Computed values

Crystal & System & Method & Remark & net Bader charge on the reacting Zr atom at the saddle point [e] & net Bader charge on the reacting F atom at the saddle point [e] & net Bader charge on the reacting H atom at the saddle point [e] & net Bader charge on the reacting O atom at the saddle point [e] \\
\hline
β-ZrF₄(100) slab & ligand transfer F* + CH3OH → OCH3* + HF, which hands OCH3 to a top Zr atom (originally bonded to 6 F), 1.54 nm² supercell & r²SCAN+rVV10 & the saddle may be that of another motion & 2.82 & -0.76 & 0.76 & -1.15 \\